## amorphous InGaZnO4 of low density (4.75 g/cm³), Zn atom (bonded to 3 O; to 4 O without the defect; 3.17 Å from the defect) at an O vacancy holding two H (charge +2; as one H on metal and a hydroxyl; the missing O was bonded to 1 In and 3 Zn; nearest metals Zn at 1.9 Å, In at 1.9 Å, Zn at 2.0 Å, Zn at 3.1 Å and Zn at 3.2 Å)
r2SCAN results
remark: not checked against measurements; a learned potential made the glass; without the cell's charged background, about 0.2 eV higher per unit of positive charge; with the core hole its sign may differ
initial-state Zn 1s binding-energy shift (relative to its element's mean in the defect-free film): 0.99 eV
initial-state Zn 1s binding-energy shift (relative to the same atom without the defect): 0.36 eV